Simulation summary

Formula	Space group	System	Functional	Result
hexagonal TiSi$_{2}$C$_{3}$	#186	+1% uniaxial strain along [0001]	PET-MAD-S 1.6 (machine-learned potential)	average lattice thermal conductivity at room temperature 155.8 W/m-K; κ$_{L}$ (⊥ c, 300 K) 191.0 W/m-K; c-axis phonon thermal conductivity κ$_{ph}$ at room temperature 85.43 W/m-K; lattice thermal conductivity (κ$_{xx}$ + κ$_{yy}$ + κ$_{zz}$)/3 at room temperature with one isotope per element 177.8 W/m-K
cubic CrIr$_{3}$	#221	+1.5% biaxial strain in the (110) plane, other dimensions held	LDA (VWN)	DOS within ~0.2 eV of E$_{F}$ 0.781 states/eV per atom; mean Fermi velocity ⟨v$_{F}$⟩ 5.260 10⁵ m/s; spin polarisation in the vicinity of the Fermi level 40.88 %; maximum local spin moment 1.589 μB